Computed values

gaseous Ta(NtBu)Cl3⁻, doublet, anion of: (tert-butylimido)trichlorotantalum by ωB97X-D3(BJ) => largest ∠Cl–Ta–N 113 °
gaseous TaCl3(NEtMe)⁻, singlet, anion of: trichloro(ethylmethylamido)tantalum by ωB97X-D3(BJ) (remark: a ground state's spin is unsure) => largest ∠Cl–Ta–N 143 °
gaseous TaCl4(NHMe)⁻, doublet, anion of: tetrachloro(methylamido)tantalum by ωB97X-D3(BJ) => largest ∠Cl–Ta–N 114 °